Cu₄Pb₅Sn₃ (space group P-43m, cubic) was studied in HSE, where its highest zone-centre vibration of the computed cell equals 130.6 cm⁻¹.
Within BEEF-vdW, a carbon-for-nitrogen substitution (next to 2 Ga and 2 In) in AlGa₂In₃N₆ (space group P2, monoclinic) (1 of 12 replaced) (remark: doubtful: the moment doesn't fit the electron count, so bands are partly filled on this k-mesh) is found to have a calculated widest gap near the Fermi level of 0.534 eV and a calculated gap between filled and empty levels of 0.000 eV.
A carbon-for-oxygen substitution (site 4 of 5) in InO₄V-I (1 of 16 replaced) was studied in mBEEF, where its calculated widest gap near the Fermi level equals 1.554 eV and its calculated gap between filled and empty levels equals 1.554 eV.
A neutral vacant zirconium site (site 3 of 3) in HfN₆Zr₅ (space group P-6m2, hexagonal) (48-site supercell, all Δμ = 0 relative to the elemental phases) was studied in GGA-PBEsol (remark: doubtful), where its formation energy equals 4.73 eV.
Within GGA-PBEsol, BaCo₄P₈Sr (space group P4/mmm, tetragonal) is found to have a formation energy of -0.74 eV per atom.
Within GGA-PBEsol, an iron-for-nickel substitution (site 2 of 3) in AlNi (space group P3m1, trigonal) (doped with 8.33% iron) is found to have a density of states within about 0.4 eV of the Fermi level of 0.639 states/eV per atom, a spin polarisation near the Fermi level of -21.06 %, a net spin moment of the cell of 3.394 μB and a largest spin moment on one atom of 2.487 μB.
Within r²SCAN, a (101) slab of GeSi₂ (space group I4₁/amd, tetragonal) (film thickness: 15.2 Å, termination: H) is found to have an electron affinity of 3.57 eV.
Sc substituting for Sb in rhombohedral Sb (space group R-3m) (1.85% Sc) was studied in AM05 (remark: doubtful: the k-mesh, or the interpolation on it, may be too coarse), where its density of states within about 0.4 eV of the Fermi level equals 0.199 states/eV per atom.
Within r²SCAN, Al substituting for Si in Zr5Sn3Si (space group P63/mcm) (1 in 4) is found to have a density of states within about 0.4 eV of the Fermi level of 0.575 states/eV per atom.
Within r²SCAN, a (11-20) slab of GeO₆PbTe (space group P312, trigonal) (5.1 Å thick film) is found to have a surface energy of 0.80 J/m².
A neutral vacant aluminum site (site 1 of 4) in Al₈CaSr₃ (space group Cm, monoclinic) (36-site supercell, all Δμ = 0 relative to the elemental phases) was studied in r²SCAN, where its formation energy equals 1.37 eV.
Within EAM (force field), Ag₂CoCu₃ (space group P-3m1, trigonal) is found to have a lowest optical phonon at the zone centre (negative if imaginary) of 42.81 cm⁻¹.
A sheet of LuH2Br (space group R-3m) (2 layers) was studied in HSE06+D3, where its calculated band gap equals 2.42 eV.
CaCsI₃ (space group R-3c, rhombohedral) was studied in r²SCAN, where its volume equals 46.5 Å³ per atom.
Within HSE, a (100) slab of I₄In₂Sr (space group C2/m, monoclinic) (6.1 Å thick film) is found to have a calculated smallest direct gap of 3.346 eV.
Within r²SCAN, a copper-for-gold substitution in As₂AuGe (space group I-42d, tetragonal) (1 of 8 replaced) is found to have a substitution energy of -0.17 eV.
A (001) slab of AgTe₈V₄ (space group F-43m, cubic) (16.3 Å thick film) was studied in LDA, where its work function equals 5.23 eV.
Within r2SCAN+D3(BJ)-ATM, the (010) surface of Al2O3 (space group C2/c) (8.6 Å film) is found to have an ionization energy of 7.31 eV.
Within HSE, LaYO3 (space group P6/mmm) is found to have a formation energy of -3.38 eV per atom.
Within HSE, CuGeZr (space group P4/nmm, tetragonal) is found to have a calculated band gap of 0.00 eV.
Within BEEF-vdW, a (100) slab of InPd₂Th₂ (space group P4/mbm, tetragonal) (11.7 Å thick film) is found to have a work function of 3.34 eV.
C₄HfSiTi₂ (space group P3m1, trigonal) was studied in PET-MAD-S 1.6 (machine-learned potential) (remark: without LO-TO splitting), where its highest zone-center phonon equals 866 cm⁻¹.
Within r2SCAN+rVV10+SOC, Ni₁₂Pt₂Si₇ (space group P-6, hexagonal) is found to have a density of states within about 0.4 eV of the Fermi level of 0.413 states/eV per atom.
Sb₂SeTe₂ (space group P-1, triclinic) was studied in rev-vdW-DF2, where its calculated gap between filled and empty levels equals 0.000 eV.